First-principles data

Task: estimate the HSE06 hybrid DFT result for an isolated sheet of manganese bismuth telluride MnBi<sub>2</sub>Te<sub>4</sub>.
Answer: IP 5.24 eV

Q: What does DFT (PBE) give for Si6C5Ge [Cm]?
A: The volume per atom is 11.9 Å^3/atom.

Q: What does DFT (PBE) give for intermetallic Fe<sub>2</sub>CoNi [P4/mmm] ((001)-plane biaxial strain: -1.5%)?
A: The volume per atom is 11.5 Å^3/atom.

Q: What does PBE+U give for the strontium chromium oxide SrCr<sub>4</sub>O<sub>9</sub> [Pmmn]?
A: The maximum local spin moment is 2.250 μ_B.